PBEsol ΔSCF on r2SCAN+rVV10 geometries predicts that a surface Cu atom (bonded to 9 Cu, and to Br of the adsorbate; level with the adsorbate-free surface's top heavy atom; one of 3 alike) beside adsorbed atomic Br on pristine Cu(111) (at a coverage of 1.14/nm²) has a core-level Cu 2p3/2 binding energy (from the Fermi level, calibrated to one measured line) of 932.61 eV and a core-level Cu 2p3/2 binding-energy shift (relative to the substrate's own line) of -0.21 eV.